Simulation summary

AsGaSn2Y2 (space group Amm2, orthorhombic), under uniaxial strain of -2.4% in the [100] direction, other dimensions fixed by MACE-MPA-0 (machine-learned potential) -> energy relative to the unstrained cell 4.940 meV/atom, uniaxial stress, positive in tension -2.846 GPa
VNbO4 (space group Cmmm), +1% biaxial strain in the (010) plane by PET-OMat-S (machine-learned potential) -> energy relative to the unstrained cell 3.656 meV/atom, mean in-plane stress, positive in tension 4.812 GPa
In4NP2Sb (space group P-4m2, tetragonal), [001], [100] shear strain component = +4.5% by PET-OMat-S (machine-learned potential) -> energy relative to the unstrained cell 4.861 meV/atom, shear stress 1.391 GPa
TiSi5C6 (space group P3m1), -1% uniaxial strain along [11-20] by PET-OMat-S (machine-learned potential) -> energy relative to the unstrained cell 1.352 meV/atom, uniaxial stress, positive in tension -3.974 GPa
C5Ge2Si3 (space group P3m1, trigonal), +1.5% (0001) biaxial strain by GGA-PBEsol -> energy relative to the unstrained cell 8.002 meV/atom, mean in-plane stress, positive in tension 7.685 GPa
Na3O4V (space group I-42m, tetragonal), +1.6% (001) biaxial strain by SevenNet-l3i5 (machine-learned potential) -> energy relative to the unstrained cell 1.073 meV/atom, mean in-plane stress, positive in tension 0.674 GPa
HfSi8V3 (space group Amm2, orthorhombic), +0.75% uniaxial strain parallel to [001] by PET-OMat-S (machine-learned potential) -> energy relative to the unstrained cell 0.392 meV/atom, uniaxial stress, positive in tension 1.182 GPa
Al7P3As2Sb2 (space group R3m), -4.5% biaxial strain in the (0001) plane by SevenNet-0 (machine-learned potential) -> energy relative to the unstrained cell 38.23 meV/atom, mean in-plane stress, positive in tension -5.718 GPa
InGaS3 (space group R32), +1.6% biaxial strain in the (0001) plane, other dimensions held by SevenNet-l3i5 (machine-learned potential) -> energy relative to the unstrained cell 6.281 meV/atom, mean in-plane stress, positive in tension 2.885 GPa
stannite-type Cu2HgSe4Sn, +4.5% uniaxial strain parallel to [001] by SevenNet-l3i5 (machine-learned potential) -> energy relative to the unstrained cell 5.070 meV/atom, uniaxial stress, positive in tension 1.493 GPa
zinc-blende SiGe (space group F-43m), +1.5% biaxial strain in the (001) plane by GGA-PBEsol -> energy relative to the unstrained cell 4.242 meV/atom, mean in-plane stress, positive in tension 2.151 GPa
HLiO (space group P4/nmm, tetragonal), under uniaxial strain of -2.4% in the [110] direction, other dimensions fixed by r2SCAN+D3(BJ) -> energy relative to the unstrained cell 1.396 meV/atom, uniaxial stress, positive in tension -2.253 GPa
Al6NbTa (space group C2/m, monoclinic), -2% (001) biaxial strain by PET-OMat-S (machine-learned potential) -> energy relative to the unstrained cell 10.65 meV/atom, mean in-plane stress, positive in tension -5.581 GPa
As2Ge2Te5 (space group P-3m1, trigonal), +4.5% (0001) biaxial strain, out-of-plane dimension fixed by rev-vdW-DF2 -> energy relative to the unstrained cell 36.42 meV/atom, mean in-plane stress, positive in tension 4.222 GPa
GeHfO4 (space group P2_1/m, monoclinic), +1.5% uniaxial strain parallel to [100] by SevenNet-l3i5 (machine-learned potential) (remark: doubtful) -> energy relative to the unstrained cell 0.893 meV/atom, uniaxial stress, positive in tension 1.084 GPa
GeSi5 (space group I-4m2, tetragonal), -1.5% (001) biaxial strain by GGA-PBE -> energy relative to the unstrained cell 4.886 meV/atom, mean in-plane stress, positive in tension -2.518 GPa
Ag2AlCu2 (space group Immm, orthorhombic), +2.4% (100) biaxial strain, out-of-plane dimension fixed by r²SCAN (remark: doubtful) -> energy relative to the unstrained cell 12.57 meV/atom
Mo6GaAs (space group Pm-3), +2% biaxial strain in the (001) plane by GGA-PBE -> energy relative to the unstrained cell 15.74 meV/atom, mean in-plane stress, positive in tension 8.286 GPa
N5Nb2Ti2Zr (space group R3m, rhombohedral), under uniaxial strain of -3.6% in the [0001] direction, other dimensions fixed by GGA-PBEsol -> energy relative to the unstrained cell 19.87 meV/atom, uniaxial stress, positive in tension -17.40 GPa
Zr2GeSiS2 (space group P-4m2), +1.6% biaxial strain in the (001) plane by BLYP -> energy relative to the unstrained cell 6.197 meV/atom, mean in-plane stress, positive in tension 3.346 GPa
inverse perovskite Ca3OSn, [001], [110] shear strain component = +2.25% by GGA-PBEsol -> energy relative to the unstrained cell 1.766 meV/atom, shear stress 1.210 GPa
LiZnSb (space group P4/nmm), +1.5% biaxial strain in the (100) plane, other dimensions held by GGA-PBE -> energy relative to the unstrained cell 1.369 meV/atom
Ti2SiGe (space group Pmma), +2% biaxial strain in the (010) plane by r²SCAN (remark: doubtful) -> energy relative to the unstrained cell 8.014 meV/atom
Ca2TiSiO6 (space group P4/mmm), -0.75% uniaxial strain along [001] by GGA-PBE -> energy relative to the unstrained cell 0.562 meV/atom, uniaxial stress, positive in tension -2.038 GPa
Ba2HfO4 (space group I4/mmm, tetragonal), -2% uniaxial strain parallel to [001] by GGA-PBEsol -> energy relative to the unstrained cell 4.001 meV/atom, uniaxial stress, positive in tension -3.828 GPa
GeSi4C5 (space group I-4m2), +2.4% uniaxial strain along [110], other dimensions held by GFN1-xTB (tight binding) -> energy relative to the unstrained cell 6.432 meV/atom, uniaxial stress, positive in tension 7.423 GPa
IrMo4Pt3 (space group Pmm2, orthorhombic), -1.5% (001) biaxial strain by PET-MAD-S 1.6 (machine-learned potential) -> energy relative to the unstrained cell 11.60 meV/atom, mean in-plane stress, positive in tension -8.506 GPa
Li2NbO6Ta (space group R3, rhombohedral), +3% uniaxial strain parallel to [1-100] by PET-OMAD-S+D3(BJ) (machine-learned potential) -> energy relative to the unstrained cell 5.231 meV/atom, uniaxial stress, positive in tension 5.294 GPa
GeNi2Si (space group P2_1, monoclinic), -0.8% (001) biaxial strain by PET-OMat-S (machine-learned potential) -> energy relative to the unstrained cell 0.447 meV/atom, mean in-plane stress, positive in tension -0.735 GPa
GaAlPSb (space group P3m1), +2% biaxial strain in the (0001) plane by GGA-PBEsol -> energy relative to the unstrained cell 7.397 meV/atom, mean in-plane stress, positive in tension 2.513 GPa
N2OSiTi (space group Cc, monoclinic), +2.4% (010) biaxial strain, out-of-plane dimension fixed by r²SCAN (remark: doubtful) -> energy relative to the unstrained cell 14.67 meV/atom
Ba2O6PbTi (space group Pmm2, orthorhombic), -1.2% uniaxial strain parallel to [100] by r²SCAN -> energy relative to the unstrained cell 1.563 meV/atom, uniaxial stress, positive in tension -2.692 GPa